r2SCAN+rVV10 run on HfCp2Cl2 adsorbed on bare θ-TaN(0001), ending in Ta, associative (non-dissociative) adsorption at 1.12 nm⁻² (remark: partly dissociated, with a bond stretched by over 18%; the surface is metastable, as it has a lower form; at best metastable, as a reacted form is lower in r2SCAN+rVV10) finished: shortest bond from adsorbate C to surface Ta = 2.10 Å, shortest bond from adsorbate H to surface Ta = 2.03 Å, largest change in Hf-C bond length on adsorption = 1.121 Å, largest change in C-C bond length on adsorption = 0.146 Å, largest change in C-H bond length on adsorption = 0.075 Å